Computed values

CaCrO3 in P-1 by r2SCAN+U → Bader partial charge averaged over Ca sites 1.59 e, Bader partial charge averaged over Cr sites 2.06 e, Bader partial charge averaged over O sites -1.22 e
Ti5VPt2 in P-4m2 by r²SCAN → Bader partial charge averaged over Ti sites 1.00 e, Bader partial charge averaged over V sites 0.39 e, Bader partial charge averaged over Pt sites -2.69 e
Cu2SbTe in P-6m2 by r²SCAN → Bader partial charge averaged over Cu sites 0.10 e, Bader partial charge averaged over Sb sites 0.08 e, Bader partial charge averaged over Te sites -0.28 e
MoTe2 in P6_3mc by r2SCAN+rVV10 → Bader partial charge averaged over Mo sites 0.68 e, Bader partial charge averaged over Te sites -0.34 e
Cs2BaTa6O3Br15 in P-31c by r2SCAN+rVV10 → Bader partial charge averaged over Cs sites 0.86 e, Bader partial charge averaged over Ba sites 1.65 e, Bader partial charge averaged over Ta sites 1.57 e, Bader partial charge averaged over O sites -1.19 e, Bader partial charge averaged over Br sites -0.61 e
BaSrMgP2 in Cmc2_1 by r2SCAN+rVV10 → Bader partial charge averaged over Ba sites 1.34 e, Bader partial charge averaged over Sr sites 1.38 e, Bader partial charge averaged over Mg sites 1.57 e, Bader partial charge averaged over P sites -2.14 e
K3MnCl6 in P2_1/c by r2SCAN+U+rVV10 → Bader partial charge averaged over K sites 0.86 e, Bader partial charge averaged over Mn sites 1.63 e, Bader partial charge averaged over Cl sites -0.70 e
CuCoBr4 in I-4 by r2SCAN+U+rVV10 → Bader partial charge averaged over Cu sites 0.81 e, Bader partial charge averaged over Co sites 1.09 e, Bader partial charge averaged over Br sites -0.47 e